Calculated properties

| Formula | Space group | Case | Method | Remark | Result |
|---|---|---|---|---|---|
| rhombohedral BTO | R3m, #160 | Ba-site As | r2SCAN with HSE06 band edges | a further charge may be stable | most positive stable charge state 3 e; lowest stable charge state 1 e |
| C | Fd-3m | La on C's site | DD-RSH-CAM | this method missed its lab check | lowest stable charge state -1 e |
| 4H-silicon carbide | - | C-site P, 4H polytype, quasi-cubic (k) C site, charge +1, no free-carrier scattering, 1e20 defects/cm³, averaged over directions | r2SCAN + T-matrix and Boltzmann transport | this method missed its lab check on dopants that give free carriers; the defect's scattering is probably a little low | κ<sub>L</sub> (300 K, defect IFC perturbation only) 343 W/(m K) |
| atomistic model 3 of SiO<sub>2</sub> on the (001) surface of silicon | - | Si atom (bonded to 1 H at 1.46 Å and 3 O at 1.63 to 1.65 Å; bonded to the added H; 1.9 Å into the amorphous SiO2 from the interface) at a regular Si-Si bond with added H (charge -1; 0.5 Å into the Si from the interface) in a stack | HSE06 | one small model of the interface; the passivant doesn't stay bonded at the defect; the named bond stays whole, and another breaks | IAO atomic charge of silicon in the electronic ground state 1.54 e |
| amorphous In-Zn-O with In:Zn = 1:1 | - | O atom (bonded to 2 In and 2 Zn at 1.95 to 2.19 Å), defect-free, quenched sample 4 | r2SCAN | such values missed their lab check; a learned potential made the glass | C_Q (e²qQ/h) of ¹⁷O -2.77 MHz; quadrupolar asymmetry parameter η<sub>Q</sub> 0.49 |
| O-doped InP (F-43m, 6.25% of P sites substituted, 1.2×10²¹ cm⁻³) | - | periodic array of neutral dopants, at the undoped r2SCAN+rVV10 lattice, site symmetry -43m | r2SCAN | not checked against measurements | average first-shell distance around oxygen 2.306 Å; distance of O from the ideal lattice position 0.00 Å; mean NN distance d<sub>NN</sub> of the replaced atom (undoped host) 2.549 Å |
| otherwise clean Si(001)-2×1, with one Ga atom as the first atom's partner in its dimer | - | reaction Cl* + H* → HCl(g) (recombinative desorption) at neighbouring atoms of two dimers in one row (Si-Cl and Si-H), 2.36 nm² cell | r2SCAN+rVV10 | not checked against measurements | energy of reaction to the separated products 2.88 eV; ΔE(ads. products), pre-desorption reaction energy 2.47 eV; desorption energy of the gas-phase product 0.42 eV |
| the gas-phase dissociative ionization e⁻ + ZrCl3(O2CH) → ZrCl2(O2CH)⁺ + Cl + 2 e⁻ | - | - | PBE0-D3(BJ)//ωB97X-D3(BJ) | not checked against measurements | 0 K thermochemical limit for the reaction 11.67 eV |
| gas-phase dissociation W(SiMe3)F5 → W(SiMe3)F4 + F | - | - | PBE0-D3(BJ)//ωB97X-D3(BJ) | not checked against measurements | BDE at 0 K 4.21 eV |
| O vacancy with added NH near the interface of amorphous SiO<sub>2</sub> on amorphous InGaZnO<sub>4</sub> | - | 5.6 Å into the amorphous SiO2 from interface 1 | HSE06 | one site in one model; this method missed its lab check | thermodynamic transition level ε(+2/+1) relative to the valence band maximum of amorphous InGaZnO<sub>4</sub> 0.84 eV; thermodynamic transition level ε(+1/0) relative to the valence band maximum of amorphous InGaZnO<sub>4</sub> 1.34 eV |
| the aqueous cleavage of the Si-O bond of Si(OH)3-OPO(OH)2 (a cluster model of phosphosilicate glass) by acid hydrolysis with H3O⁺ | - | 3 further explicit waters, etchant at 1 mol/L, associative path | r2SCAN-D4/SMD//B3LYP-D4 | this method missed its lab check; probably too high, as the hydronium must stay beside the bond | activation free energy at 25 °C (largest rise from the reactants or any earlier minimum) 46.6 kJ/mol; log10 of the pseudo-first-order Eyring rate constant per bond in s⁻¹ at 25 °C and 1 mol/L etchant 4.6 |
| gas-phase MnI(CO)5 fragmenting into Mn(CO)5 and atomic iodine | - | - | r2SCAN-D4//ωB97X-D3(BJ) | not checked against measurements | BDE at 0 K 2.17 eV |
| Ti-substituted Pca2₁ ZrO<sub>2</sub>, 6.25% of cation sites | - | (001) film at 0% biaxial strain, one quasi-random Zr30Ti2O64 cell, uniform polarization reversal with oxygen crossing the cation planes, through Pbcm | r2SCAN | the same calculation in r2SCAN+rVV10 missed its lab check; real films switch at far lower fields | E<sub>c</sub>,int from the path's maximum slope, forward direction 13.7 MV/cm; homogeneous-switching coercive field from the path's steepest slope, backward 13.7 MV/cm |
| interstitial B at the Σ3 (111)[1-10] symmetric tilt grain boundary in fluorite NiSi2 | - | one solute atom per 0.88 nm² | PBEsol | not checked against measurements | Rice-Wang ΔW<sub>sep</sub> per solute, most favorable free-surface site on either side of the fracture (< 0 embrittling) 1.41 eV |
| the reaction MoO2(CH3)I* → MoO2I* + CH3* on Mo(110) | - | - | rev-vdW-DF2 | the barrier may be too low, as DFT didn't follow the whole path | Mo-C bond length in the transition state (breaking bond) 2.99 Å; ν<sub>imag</sub> of the transition state (magnitude, slab frozen) 147 cm-1; transition-state net Bader charge of the adsorbate -2.31 e; zero-point energy correction to the forward activation energy -0.05 eV |
| F_O defect in a-In-Ga-O (In/Ga = 1/5) | - | at an O site originally bonded to Ga at 1.91 Å, Ga at 2.06 Å, Ga at 2.07 Å, In at 2.33 Å | HSE06 | a learned potential made the glass; not checked against measurements; one site in one model | (1+/1-) charge transition level below the CBM -0.66 eV |
| peroxide state of self-trapped holes (charge +2) in amorphous Ga-Zn oxide with cation ratio Ga:Zn = 5:1 | - | on atoms within a few Å of an O site at the top of the valence band, originally bonded to Ga at 1.90 Å, Ga at 1.90 Å, Zn at 2.07 Å, Ga at 2.29 Å | DD-PBE0 | a learned potential made the glass; not checked against measurements, and a related check on crystals missed; a single hole may be bound too weakly; one site in one model | effective electron correlation energy (U) -0.84 eV |
| hydroxylated monoclinic HfO<sub>2</sub>(-111) surface (2.3 terminal OH/nm², 2.3 bridging OH/nm²) | - | surface Hf atom (bonded to 6 O, and to O of the adsorbate; 1.8 Å below the adsorbate-free surface's top heavy atom) beside intact adsorbed acetic acid, coverage 0.76 per nm² | PBEsol ΔSCF on r2SCAN+rVV10 geometries | its lab check passed, but had no case like this; at best metastable, as a reacted form is lower; less sure for a transition metal in a compound | ΔE<sub>B</sub>(Hf 4f7/2) relative to the substrate line 0.19 eV |
| thermal ALD of WSi2 on Si-terminated tetragonal WSi2(112) from WOF4, then SiH4 | - | doses: 10 Pa for 2 s then 100 Pa for 10 s, with 5 s purges | a mean-field microkinetic model on optB88-vdW//rev-vdW-DF2 (worse than guessing on published processes) | this model missed its lab check; some by-products' volatility is assumed; saturation is unsure, as dense layers rebuild the surface; no growth of WSi2, with solid SiO2 favoured; that may be false, as this functional puts deposition too far uphill | net number of Si atoms deposited per unit area per cycle at 100 °C 0.00 atoms/nm²; net number of W atoms deposited per unit area per cycle at 100 °C 0.00 atoms/nm²; net number of Si atoms deposited per unit area per cycle at 300 °C 0.00 atoms/nm²; net number of W atoms deposited per unit area per cycle at 300 °C 0.00 atoms/nm²; net number of Si atoms deposited per unit area per cycle at 400 °C 0.00 atoms/nm²; net number of W atoms deposited per unit area per cycle at 400 °C 0.00 atoms/nm² |
| α-cristobalite SiO<sub>2</sub>(101) surface carrying 4.9 fluorine atoms per nm² on which 1.2 oxygen atoms per nm² have then been exchanged for 2 F apiece | - | 1.63 nm² cell | r2SCAN+rVV10 | - | N<sub>broken</sub> (back bonds, per cell) 0.0 |
| CH2 adsorbed on Ir(111), with a quarter layer of O in fcc hollows (2×2) | - | coverage 0.98 per nm², intact | vdW-DF2 | partly dissociated, with a bond stretched by over 18%; at best metastable, as a reacted form is lower in r2SCAN+rVV10 | length of the shortest adsorbate-to-surface C-Ir bond 2.10 Å |
| hexagonal CuBaAs | P6<sub>3</sub>/mmc, #194 | r2SCAN structure | LAK + Boltzmann transport with a constant mean free path | the same calculation in r2SCAN missed its lab check; without dispersion, so weakly bound layers or chains may lie too far apart; its Fermi surface is small, so slight doping could change this greatly; it has a gap, or nearly one, in some functional, so may be no metal; the mean Hall coefficient's sign depends on the scattering that is assumed; so anisotropic that a polycrystal's value can lie far from the mean | ordinary R<sub>H</sub> at 295 K (H ∥ a, low-field limit, negative if electron-like) -228 ×10⁻¹⁰ m³/C; ordinary Hall coefficient R<sub>0</sub> in the low-field limit (T = 295 K, H ∥ c, negative for electrons) 231 ×10⁻¹⁰ m³/C; ordinary ⟨R<sub>H</sub>⟩ (295 K, B → 0, orientation average) -75.1 ×10⁻¹⁰ m³/C |
| AlN | P63mc | ordered alloy with Cd on 1 of 8 Al sites, wurtzite structure, neutral Al7CdN8 cell of symmetry P3m1, in tension along [0001], other stresses relaxed | PBEsol | not checked against measurements; earlier instabilities weren't tested | relative change in ideal tensile strength (ITS) compared with the undoped material -18.4 % |
| TiN(111) with a complete O monolayer at the would-be N positions and 1/3 ML of H bound to O | - | surface O atom (bonded to 3 Ti; 0.1 Å below the adsorbate-free surface's top heavy atom; one of 3 alike) beside reacted Sn(NMe2)4 (split into C6H20N3Sn (with H2 from the slab, with no bond to the surface) and C2H7N (with H from the slab, with no bond to the surface)), coverage 1.08 per nm² | RPBE ΔSCF on r2SCAN+rVV10 geometries | its lab check passed, but had no case like this; an idealized termination; other products may be lower | BE(O 1s) relative to the Fermi edge with single-line experimental calibration 529.95 eV |